HSE06-D3(BJ) on r2SCAN+rVV10 geometries predicts that one Si atom on suspended monolayer hexagonal BN with a hexavacancy of one ring (where it lands) has a theoretical gap between the filled and empty levels at Γ (in a periodic sheet of 66 atoms) of 2.27 eV.